BaSn₂Te₃ in P3̄m1, no. 164, +2.4% uniaxial strain along [0001] | PBE0 | calculated band gap 1.4 eV
Ca₂PbI₆ in P3̄1m, no. 162 | r²SCAN+D3(BJ) | calculated band gap 3.7 eV
FeZrPb in Ima2, no. 46 | PBEsol+DMFT | calculated band gap 0.0 eV
NbSn2Se2S4 in C2/m, +0.75% biaxial strain in the (001) plane | HSEsol | calculated band gap 0.0 eV